First-principles data

When an In atom (bonded to 5 O; to 6 O without the defect; 2.92 Å from the defect) at interstitial H (charge -1; as H on metal; nearest metals Ga at 1.6 Å, Ga at 2.9 Å, In at 2.9 Å, In at 3.0 Å and Ga at 3.2 Å) in amorphous In-Ga-O with In:Ga = 3:1 is calculated with DFT-r2SCAN (remark: not checked against measurements; a learned potential made the glass; usually not the lowest form at this charge; without the cell's charged background, about 0.2 eV higher per unit of positive charge; with the core hole its sign may differ), the In 1s BE shift (initial state only) vs. mean In BE of the defect-free film is -0.01 eV and the initial-state indium 1s core-electron binding energy minus that of the same atom without the defect is 0.00 eV.
When an In atom (bonded to 6 O; to 5 O without the defect; 3.57 Å from the defect) at an O vacancy with one H 2.8 Å away (charge -1; as H on metal; the missing O was bonded to 2 In and 2 Ga; the metals nearest to the vacant site are In at 1.8 Å, Ga at 1.9 Å, In at 2.2 Å, Ga at 2.5 Å and Ga at 3.6 Å) in amorphous In-Ga-O with In:Ga = 2:1 is calculated with DFT-r2SCAN (remark: not checked against measurements; a learned potential made the glass; metals trap two of the electrons, and in HSE06 such forms are almost never as stable as charge +1; includes a lasting rearrangement of the glass; without the cell's charged background, about 0.2 eV higher per unit of positive charge; with the core hole its sign may differ), the In 1s BE shift (initial state only) vs. mean In BE of the defect-free film is -0.32 eV and the initial-state indium 1s core-electron binding energy minus that of the same atom without the defect is -0.08 eV.